Calculated properties

TaSb3O7 [C2221]; HSE; smallest vertical energy difference, up to 5 eV, between the electron band and the next band near the conduction band edge in HSE06: 0.40 eV
UNiIr2 [P4/mmm]; r²SCAN; largest atom-resolved magnetic moment: 0.92 Bohr magnetons; magnetisation μ0M: 0.07 T; modulus of the electron spin polarization P(EF): 82 %
ordered Hf0.5Ti0.5O2 [P21212, no. 18]; r²SCAN; elastic shear modulus: 90 GPa; E-modulus: 238 GPa
CdInAsS [R3m]; HSE; Nv*K* for holes (HSE06): 1.6; HSE06 hole effective mass along the lightest direction: 0.18 m_e; largest eigenvalue of the HSE06 hole effective mass tensor: 2.87 m_e; smallest HSE06 direct gap between the top two valence bands near the band edge: 0.22 eV; assured hole Fermi surface complexity factor (HSE06): 1.6; assured hole DOS mass mdh calculated with the HSE06 hybrid functional: 0.36 m_e